* Zr-Rh-Fe compound Zr$_4$RhFe (space group I422): r²SCAN ΔH$_f$ -0.28 eV/atom